DFT results

[harmonic transition-state theory on optB88-vdW//rev-vdW-DF2] the reaction HI* + O* → OH* + I* on Al-terminated θ-CuAl2(001) (remark: the same calculation in rev-vdW-DF2 missed its lab check on barriers): log10 of the forward rate constant in s⁻¹ (200 °C, per site at unit coverages) = 10.7, log10 of the forward rate constant in s⁻¹ (300 °C, per site at unit coverages) = 10.9, log10 of the forward rate constant in s⁻¹ (400 °C, per site at unit coverages) = 11.0